Calculated properties

Crystal	Case	Theory	Remark	8th-to-top-layer segregation energy (negative if favourable) [eV]	E_seg(8→4) (negative = favourable) [eV]	8th-to-top-layer segregation energy including loss of the site's H as ½ H2(g), negative if favoured [eV]
H-passivated diamond(111)	neutral S atom on C's site, surface supercell of 0.88 nm²	r2SCAN+rVV10	this method missed its lab check; a carrier lies partly on the slab's underside; its electronic state is in doubt	-5.60	-0.14	-5.98